Computed values

gas-phase dissociation SbCl2(OSiMe3) → SbCl2 + OSiMe3 / CCSD(T)//ωB97X-D3(BJ) (remark: not checked against measurements) / BDE at 0 K 4.01 eV
V_N near the Si₃N₄/GaN interface on the polar faces of GaN, amorphous Si₃N₄ on GaN(000-1) (N face), interface no. 2, 3.7 Å from the interface into the Si₃N₄, site with 3 Si nearest neighbours / HISS (remark: one site in one model; includes a wider rearrangement of the stack; not converged with the cell's size; the same calculation in HSE06 missed its lab check) / ε(+3/+2) − E_VBM, GaN 1.37 eV / ε(+2/+1) − E_VBM, GaN 1.92 eV